Simulation summary

Q: What does rev-vdW-DF2 give for the dissociation of adsorbed Al(N(CH₃)₂)3Cl into adsorbed Al(N(CH₃)₂)3 and Cl on Al-terminated Ni₂Al₃(101̄1)?
A: The transition-state Al–Cl bond length for the bond being broken is 2.49 angstrom, the imaginary frequency of the transition state (magnitude, rigid slab) is 36 cm-1, the net Bader charge of the adsorbate at the transition state is -1.28 e and the ZPVE correction to the forward barrier height is -0.08 eV.